First-principles data

Compound, Space group, Case, Functional, Remark, Result
Ti3Ag, P63/mmc, "(0001) surface, d_slab = 7.2 Å", PET-OMAD-S (machine-learned potential), -, surface energy per unit area 1.79 J/m^2
NbMoSe4, -, "point defect Ga_Nb in a sheet, 25% Ga doping", SCAN, -, density of states within about 0.4 eV of the Fermi energy 0.382 states/eV per atom
GdScO3, Pnma, "(001) surface, 8.2 Å film", MACE-MPA-0+D3(BJ) (machine-learned potential), -, surface energy per unit area 1.76 J/m^2
NbAl12, Im-3, "(0 0 1) surface, d_slab = 11.4 Å", LDA, doubtful: it includes the strain energy of another functional's geometry, surface energy per unit area 1.29 J/m^2
AlB3N4, -, sheet, LDA, -, ionization potential 5.89 eV
Sn2GeSiO8, Cmm2, "point defect V_Sn^0 (site 1 of 2), simulation box of 24 atoms", PBE, -, total spin moment m_s of the cell 3.966 μB; max. atomic spin moment m_s 0.392 μB
Ge4H, -, "sheet, with Cl for the outermost H", HSE06, -, CBM depth below vacuum 5.56 eV
Cs2Rb3KBr6, Cmmm, -, PBE, -, "orientationally averaged electronic relative permittivity ε_r,∞ 2.859; isotropically averaged refractive index n(λ → ∞) 1.691"